Simulation summary

crystal  case  theory  remark  result
amorphous indium gallium oxide with an atomic In:Ga ratio of 1:5  O atom (neighbours Ga at 1.82 Å (which has 4 O), Ga at 1.89 Å (4 O), Ga at 2.12 Å (5 O); 2.59 Å from the defect) at an O vacancy (charge 0; the missing O was bonded to 3 Ga; nearest metals Ga at 1.4 Å, Ga at 1.7 Å, Ga at 2.1 Å, Ga at 3.1 Å and Ga at 3.6 Å)  LAK with a full core hole on r²SCAN geometries  such values missed their lab check; a learned potential made the glass  defect-induced shift of the same atom's O K-edge onset -1.38 eV; E_centroid(with defect) − E_centroid(without defect) for the same atom's O K-edge absorption -0.01 eV
low-density non-crystalline InGaZnO₄ (mass density 5.24 g/cm³)  O atom (of a hydroxyl; neighbours Ga at 1.93 Å (which has 4 O), In at 2.36 Å (6 O), Zn at 2.44 Å (5 O); H at 0.967 Å; 0.97 Å from the defect) at interstitial H (charge +1; as a hydroxyl; nearest metals Ga at 2.5 Å, Zn at 2.7 Å, In at 2.9 Å, Ga at 3.0 Å and In at 3.0 Å)  r²SCAN with a full core hole  such values missed their lab check; a learned potential made the glass  defect-induced shift of the same atom's O K-edge onset 1.80 eV; E_centroid(with defect) − E_centroid(without defect) for the same atom's O K-edge absorption 0.77 eV
amorphous mixed oxide of indium, gallium and zinc in the atomic proportions 1:3:6  O atom (neighbours Ga at 1.88 Å (which has 4 O), Zn at 2.06 Å (4 O), Zn at 2.09 Å (4 O), In at 2.17 Å (5 O); 2.38 Å from the defect) at an O vacancy (charge +2; the missing O was bonded to 1 Ga and 3 Zn; nearest metals Zn at 2.2 Å, Ga at 2.3 Å, Zn at 2.5 Å, Zn at 2.6 Å and Ga at 3.1 Å)  r²SCAN with a full core hole  such values missed their lab check; a learned potential made the glass; includes a lasting rearrangement of the glass  defect-induced shift of the same atom's O K-edge onset 0.17 eV; E_centroid(with defect) − E_centroid(without defect) for the same atom's O K-edge absorption -0.32 eV
amorphous In-Ga-Zn oxide (In:Ga:Zn = 1:1:4)  O atom (neighbours Ga at 1.87 Å (which has 4 O), Zn at 2.00 Å (4 O), Zn at 2.07 Å (4 O), Zn at 2.15 Å (4 O); 3.15 Å from the defect) at an O vacancy (charge +2; the missing O was bonded to 1 In, 1 Ga and 2 Zn; nearest metals Zn at 2.6 Å, In at 2.6 Å, Ga at 2.7 Å, Zn at 2.8 Å and Ga at 3.2 Å)  r²SCAN with half a core hole  such values missed their lab check; a learned potential made the glass  defect-induced shift of the same atom's O K-edge onset 0.22 eV; E_centroid(with defect) − E_centroid(without defect) for the same atom's O K-edge absorption -0.17 eV
amorphous indium zinc oxide with an atomic In:Zn ratio of 1:3  O atom (of those within 4 Å) whose 1s level changes most at an O vacancy (charge 0)  r²SCAN with a full core hole  such values missed their lab check; a learned potential made the glass; most sites may ionize in a larger cell; some sites aren't minima in HSE06; some sites include a lasting rearrangement of the glass  ΔE_onset (O K-edge XAS, same atom with defect minus without, max over 27 sites) 0.34 eV; 1σ(ΔE_onset) for O K-edge absorption over 27 sites 0.26 eV; shift in the O K-edge absorption threshold from that of the same atom with no defect, average of the 3 sites with bonds to 2 indium and 2 zinc atoms -0.33 eV; shift in the O K-edge absorption threshold from that of the same atom with no defect, average of the 4 sites with bonds to 3 indium and 1 zinc atoms -0.45 eV; shift in the O K-edge absorption threshold from that of the same atom with no defect, average of the 11 sites with bonds to 1 indium and 3 zinc atoms -0.20 eV; mean change in the O K-edge absorption threshold of each atom on introducing the defect, over the 7 O atoms bonded to 4 Zn -0.15 eV
amorphous indium zinc oxide with an atomic In:Zn ratio of 2:1  O atom (neighbours Zn at 1.97 Å (which has 4 O), In at 2.15 Å (4 O), In at 2.22 Å (6 O), In at 2.34 Å (6 O); 2.69 Å from the defect) at an O vacancy (charge +2; the missing O was bonded to 3 In; nearest metals In at 2.0 Å, In at 2.5 Å, In at 3.4 Å, In at 3.5 Å and In at 3.7 Å)  LAK with a full core hole on r²SCAN geometries  such values missed their lab check; a learned potential made the glass  defect-induced shift of the same atom's O K-edge onset -0.67 eV; E_centroid(with defect) − E_centroid(without defect) for the same atom's O K-edge absorption 0.00 eV
amorphous indium gallium oxide with an atomic In:Ga ratio of 1:2  O atom (neighbours Ga at 1.78 Å (which has 4 O), In at 1.97 Å (4 O); 2.92 Å from the defect) at an O vacancy (charge 0; the missing O was bonded to 2 In and 1 Ga; nearest metals In at 1.8 Å, Ga at 1.8 Å, In at 2.5 Å, Ga at 3.6 Å and Ga at 3.6 Å)  r²SCAN with a full core hole  such values missed their lab check; a learned potential made the glass  defect-induced shift of the same atom's O K-edge onset -0.42 eV; E_centroid(with defect) − E_centroid(without defect) for the same atom's O K-edge absorption 0.23 eV
amorphous mixed oxide of indium, gallium and zinc in the atomic proportions 3:1:1  O atom (of a hydroxyl; neighbours Zn at 1.94 Å (which has 4 O), In at 2.29 Å (5 O), In at 2.33 Å (6 O); H at 0.969 Å; 0.97 Å from the defect) at interstitial H (charge +1; as a hydroxyl; nearest metals Zn at 2.3 Å, Zn at 2.5 Å, In at 2.6 Å, In at 2.8 Å and In at 2.8 Å)  LAK with a full core hole on r²SCAN geometries  such values missed their lab check; a learned potential made the glass; includes a lasting rearrangement of the glass  defect-induced shift of the same atom's O K-edge onset 1.31 eV; E_centroid(with defect) − E_centroid(without defect) for the same atom's O K-edge absorption 1.08 eV
amorphous gallium zinc oxide with an atomic Ga:Zn ratio of 1:5  O atom (neighbours Ga at 1.89 Å (which has 4 O), Zn at 1.97 Å (3 O), Zn at 2.06 Å (4 O), Zn at 2.28 Å (5 O); 2.22 Å from the defect) at an O vacancy (charge +2; the missing O was bonded to 4 Zn; nearest metals Zn at 2.1 Å, Zn at 2.4 Å, Zn at 2.6 Å, Zn at 3.0 Å and Ga at 3.2 Å)  r²SCAN with half a core hole  such values missed their lab check; a learned potential made the glass; includes a lasting rearrangement of the glass  defect-induced shift of the same atom's O K-edge onset -0.28 eV; E_centroid(with defect) − E_centroid(without defect) for the same atom's O K-edge absorption -0.36 eV
amorphous mixed oxide of indium, gallium and zinc in the atomic proportions 2:1:3  O atom (neighbours Ga at 1.84 Å (which has 4 O), Zn at 1.87 Å (4 O), In at 2.19 Å (6 O); 2.65 Å from the defect) at an O vacancy (charge +2; the missing O was bonded to 2 In and 1 Zn; nearest metals In at 2.3 Å, In at 2.5 Å, Zn at 2.8 Å, Ga at 2.9 Å and Ga at 3.0 Å)  r²SCAN with a full core hole  such values missed their lab check; a learned potential made the glass  defect-induced shift of the same atom's O K-edge onset -0.40 eV; E_centroid(with defect) − E_centroid(without defect) for the same atom's O K-edge absorption 0.37 eV
amorphous mixed oxide of indium, gallium and zinc in the atomic proportions 1:4:1  O atom (neighbours Ga at 1.85 Å (which has 3 O), Zn at 1.95 Å (4 O), In at 2.06 Å (6 O); 3.23 Å from the defect) at an O vacancy (charge 0; the missing O was bonded to 3 Ga; nearest metals Ga at 1.4 Å, Ga at 1.6 Å, Ga at 2.1 Å, Ga at 2.8 Å and Ga at 3.4 Å)  LAK with a full core hole on r²SCAN geometries  such values missed their lab check; a learned potential made the glass  defect-induced shift of the same atom's O K-edge onset -0.48 eV; E_centroid(with defect) − E_centroid(without defect) for the same atom's O K-edge absorption 0.21 eV
amorphous indium zinc oxide with an atomic In:Zn ratio of 5:1  O atom (of a hydroxyl; neighbours In at 2.16 Å (which has 6 O), In at 2.25 Å (5 O); H at 0.981 Å; 0.98 Å from the defect) at interstitial H (charge +1; as a hydroxyl; nearest metals In at 2.6 Å, In at 2.6 Å, In at 2.6 Å, In at 2.8 Å and In at 3.4 Å)  r²SCAN with a full core hole  such values missed their lab check; a learned potential made the glass  defect-induced shift of the same atom's O K-edge onset 2.16 eV; E_centroid(with defect) − E_centroid(without defect) for the same atom's O K-edge absorption 1.32 eV
amorphous Ga-Zn oxide (Ga:Zn = 5:1)  O atom (neighbours Ga at 1.82 Å (which has 4 O), Zn at 1.95 Å (4 O), Ga at 2.01 Å (4 O); 2.88 Å from the defect) at an O vacancy (charge 0; the missing O was bonded to 3 Ga; nearest metals Ga at 1.5 Å, Ga at 1.5 Å, Ga at 2.0 Å, Ga at 3.2 Å and Zn at 3.3 Å)  r²SCAN with a full core hole  such values missed their lab check; a learned potential made the glass  defect-induced shift of the same atom's O K-edge onset -1.04 eV; E_centroid(with defect) − E_centroid(without defect) for the same atom's O K-edge absorption -0.20 eV
amorphous mixed oxide of indium, gallium and zinc in the atomic proportions 1:2:1  O atom (of a hydroxyl; neighbours Ga at 1.89 Å (which has 4 O), In at 2.23 Å (6 O); H at 0.975 Å; 0.98 Å from the defect) at interstitial H (charge +1; as a hydroxyl; nearest metals Ga at 2.5 Å, In at 2.7 Å, In at 3.0 Å, Zn at 3.0 Å and Ga at 3.1 Å)  r²SCAN with half a core hole  such values missed their lab check; a learned potential made the glass  defect-induced shift of the same atom's O K-edge onset 2.40 eV; E_centroid(with defect) − E_centroid(without defect) for the same atom's O K-edge absorption 1.45 eV
amorphous mixed oxide of indium, gallium and zinc in the atomic proportions 1:1:2  O atom (neighbours Zn at 1.88 Å (which has 3 O), In at 2.12 Å (5 O), In at 2.19 Å (5 O); 2.44 Å from the defect) at an O vacancy (charge +2; the missing O was bonded to 1 In and 3 Zn; nearest metals In at 2.1 Å, Zn at 2.3 Å, Zn at 2.5 Å, Zn at 2.8 Å and Ga at 3.4 Å)  LAK with a full core hole on r²SCAN geometries  such values missed their lab check; a learned potential made the glass  defect-induced shift of the same atom's O K-edge onset -1.00 eV; E_centroid(with defect) − E_centroid(without defect) for the same atom's O K-edge absorption -0.02 eV